Formula & Functional & Remark & Adsorption energy E$_{ads}$ (negative = bound) [eV] & E$_{form}$ using solid Al and CH$_4$, HCl and H$_2$ gases as references [eV] \\
\hline
Al(CH3CH(CH2)CH3)Cl2 adsorbed on Al-terminated RuAl(100) & r2SCAN+rVV10//rev-vdW-DF2 & the same calculation in rev-vdW-DF2 missed its lab check & -2.45 & -1.81 \\